Calculated properties

a polycrystalline bcc Mo interconnect line with no liner, trench twice as deep as wide, 295 K, diffuse walls, grains as long as the conductor is wide / LAK + a Boltzmann-Landauer line model (remark: not checked against measurements; some of the line model's inputs missed their lab checks; the grain boundaries' resistance may not be converged) / linear resistance (R per unit length) of the line in a 8 nm wide trench 1960 Ω/μm / linear resistance (R per unit length) of the line in a 10 nm wide trench 1070 Ω/μm / linear resistance (R per unit length) of the line in a 15 nm wide trench 363 Ω/μm / linear resistance (R per unit length) of the line in a 20 nm wide trench 173 Ω/μm / linear resistance (R per unit length) of the line in a 50 nm wide trench 18.6 Ω/μm
a polycrystalline fluorite CoSi2 interconnect line with a 0.5 nm nonconducting liner, trench twice as deep as wide, 295 K, diffuse walls, grains as long as the conductor is wide / r2SCAN + a Boltzmann-Landauer line model (remark: not checked against measurements; some of the line model's inputs missed their lab checks; the grain boundaries' resistance may not be converged; a grain boundary is taken without spin, though a magnetic state lies lower; the grain boundaries' resistance may depend on the cell) / linear resistance (R per unit length) of the line in a 8 nm wide trench 4760 Ω/μm / linear resistance (R per unit length) of the line in a 10 nm wide trench 2400 Ω/μm / linear resistance (R per unit length) of the line in a 15 nm wide trench 729 Ω/μm / linear resistance (R per unit length) of the line in a 20 nm wide trench 326 Ω/μm / linear resistance (R per unit length) of the line in a 50 nm wide trench 30.3 Ω/μm
polycrystalline θ-CuAl2 interconnect line with a 1 nm nonconducting liner, trench twice as deep as wide, 295 K, diffuse walls, grain length a third of the conductor's width / LAK + a Boltzmann-Landauer line model (remark: not checked against measurements; some of the line model's inputs missed their lab checks; the grain boundaries' resistance may not be converged) / linear resistance (R per unit length) of the line in a 12 nm wide trench 1720 Ω/μm
a polycrystalline C54 TiSi2 interconnect line with no liner, trench twice as deep as wide, 295 K, diffuse walls, grains as long as the conductor is wide / PBEsol + a Boltzmann-Landauer line model (remark: not checked against measurements; some of the line model's inputs missed their lab checks) / linear resistance (R per unit length) of the line in a 8 nm wide trench 3740 Ω/μm / linear resistance (R per unit length) of the line in a 10 nm wide trench 2020 Ω/μm / linear resistance (R per unit length) of the line in a 15 nm wide trench 675 Ω/μm / linear resistance (R per unit length) of the line in a 20 nm wide trench 317 Ω/μm / linear resistance (R per unit length) of the line in a 50 nm wide trench 32.8 Ω/μm
polycrystalline fcc Al BEOL interconnect line with a 0.5 nm non-conducting liner, aspect ratio 2, 295 K, diffuse walls, grain length = line width / PBEsol + a Boltzmann-Landauer line model (remark: not checked against measurements; some of the line model's inputs missed their lab checks) / linear resistance (R per unit length) of the line in a 8 nm wide trench 1130 Ω/μm / linear resistance (R per unit length) of the line in a 10 nm wide trench 573 Ω/μm / linear resistance (R per unit length) of the line in a 15 nm wide trench 177 Ω/μm / linear resistance (R per unit length) of the line in a 20 nm wide trench 79.9 Ω/μm / linear resistance (R per unit length) of the line in a 50 nm wide trench 7.64 Ω/μm
polycrystalline hcp Ru interconnect line with a 1 nm nonconducting liner, aspect ratio 2, 295 K, diffuse walls, grain length = line width / r2SCAN + a Boltzmann-Landauer line model (remark: not checked against measurements; some of the line model's inputs missed their lab checks; the functionals differ widely on the bulk resistivity; the grain boundaries' resistance may not be converged) / linear resistance (R per unit length) of the line in a 8 nm wide trench 2680 Ω/μm / linear resistance (R per unit length) of the line in a 10 nm wide trench 1300 Ω/μm / linear resistance (R per unit length) of the line in a 15 nm wide trench 388 Ω/μm / linear resistance (R per unit length) of the line in a 20 nm wide trench 176 Ω/μm / linear resistance (R per unit length) of the line in a 50 nm wide trench 18.2 Ω/μm / linear resistance (R per unit length) of the line in a 12 nm wide trench 743 Ω/μm
CsCl-structured polycrystalline IrAl metallization line with a 2 nm insulating liner, aspect ratio 2, 295 K, diffuse walls, grain length = line width / PBEsol + a Boltzmann-Landauer line model (remark: not checked against measurements; some of the line model's inputs missed their lab checks; the grain boundaries' resistance may not be converged) / linear resistance (R per unit length) of the line in a 10 nm wide trench 14500 Ω/μm / linear resistance (R per unit length) of the line in a 15 nm wide trench 2880 Ω/μm / linear resistance (R per unit length) of the line in a 20 nm wide trench 1030 Ω/μm / linear resistance (R per unit length) of the line in a 50 nm wide trench 54.6 Ω/μm
polycrystalline bcc W interconnect line with a 1 nm nonconducting liner, trench twice as deep as wide, 295 K, diffuse walls, grain length three times the conductor's width / LAK + a Boltzmann-Landauer line model (remark: not checked against measurements; some of the line model's inputs missed their lab checks) / linear resistance (R per unit length) of the line in a 12 nm wide trench 851 Ω/μm
polycrystalline C11b WSi2 interconnect line with no liner, aspect ratio 2, 295 K, diffuse walls, grain length = line width / PBEsol + SOC + a Boltzmann-Landauer line model (remark: not checked against measurements; some of the line model's inputs missed their lab checks; the grain boundaries' resistance may depend on the cell; the grain boundaries' resistance may not be converged; another form of a grain boundary would change it) / linear resistance (R per unit length) of the line in a 8 nm wide trench 21200 Ω/μm / linear resistance (R per unit length) of the line in a 10 nm wide trench 11000 Ω/μm / linear resistance (R per unit length) of the line in a 15 nm wide trench 3340 Ω/μm / linear resistance (R per unit length) of the line in a 20 nm wide trench 1450 Ω/μm / linear resistance (R per unit length) of the line in a 50 nm wide trench 106 Ω/μm
polycrystalline fcc Ag BEOL interconnect line with a 1 nm non-conducting liner, trench twice as deep as wide, 295 K, diffuse walls, grain length a third of the conductor's width / LAK + a Boltzmann-Landauer line model (remark: not checked against measurements; some of the line model's inputs missed their lab checks; the grain boundaries' resistance may not be converged; the grain boundaries' resistance may depend on the cell) / linear resistance (R per unit length) of the line in a 12 nm wide trench 578 Ω/μm
polycrystalline fcc Cu BEOL interconnect line with a 1 nm non-conducting liner, aspect ratio 2, 295 K, diffuse walls, grain length = line width / r2SCAN + a Boltzmann-Landauer line model (remark: not checked against measurements; some of the line model's inputs missed their lab checks; the grain boundaries' resistance may not be converged; the grain boundaries' resistance may depend on the cell) / linear resistance (R per unit length) of the line in a 8 nm wide trench 1340 Ω/μm / linear resistance (R per unit length) of the line in a 10 nm wide trench 632 Ω/μm / linear resistance (R per unit length) of the line in a 15 nm wide trench 176 Ω/μm / linear resistance (R per unit length) of the line in a 20 nm wide trench 75.1 Ω/μm / linear resistance (R per unit length) of the line in a 50 nm wide trench 6.29 Ω/μm / linear resistance (R per unit length) of the line in a 12 nm wide trench 351 Ω/μm
CsCl-structured polycrystalline NiAl metallization line with a 1 nm insulating liner, aspect ratio 2, 295 K, diffuse walls, grain length = line width / PBEsol + a Boltzmann-Landauer line model (remark: not checked against measurements; some of the line model's inputs missed their lab checks; the grain boundaries' resistance may not be converged; the grain boundaries' resistance may depend on the cell) / linear resistance (R per unit length) of the line in a 8 nm wide trench 2940 Ω/μm / linear resistance (R per unit length) of the line in a 10 nm wide trench 1410 Ω/μm / linear resistance (R per unit length) of the line in a 15 nm wide trench 409 Ω/μm / linear resistance (R per unit length) of the line in a 20 nm wide trench 181 Ω/μm / linear resistance (R per unit length) of the line in a 50 nm wide trench 17.0 Ω/μm / linear resistance (R per unit length) of the line in a 12 nm wide trench 796 Ω/μm